Computed values

formula; case; theory; remark; ETS − E(separated reactants) [eV]; activation barrier from the adsorbed state [eV]; ΔE, separated reactants → adsorbed products [eV]; reaction energy to the fully separated products, referenced to the separated reactants [eV]
amorphous SiO2 with 4.1 OH per nm²; "reaction O-H* + AlMe2(OiPr) → O-AlMe2* + iPrOH (AlMe2(OiPr) = isopropoxodimethylaluminium) at a full inhibitor layer of acetic acid (bound by AcOH + OH* → C2H3O2* + H2O; 3.4 per nm²), less one molecule per cell,, 1.45 nm² cell"; HSE06-D3(BJ)//r²SCAN+rVV10; "not checked against measurements; one patch of a glass that a learned potential made; the slab has a lower form"; -1.06; 0.33; -1.94; -0.87